DFT results

| compound | system | theory | remark | shortest edge of the pseudocubic cell [Å] | middle edge of the pseudocubic cell [Å] | longest edge of the pseudocubic cell [Å] |
|---|---|---|---|---|---|---|
| charge-compensated Ba-doped tetragonal Hf0.5Zr0.5O2 (P42/nmc) with Ba on 6.25% of cation sites and vacancies on 3.12% of O sites | stress-free, Hf15Zr15Ba2O62 SQS supercell, one configuration | r2SCAN | not checked against measurements; the tetragonal cell is distorted, and is tetragonal only on average | 5.127 | 5.149 | 5.219 |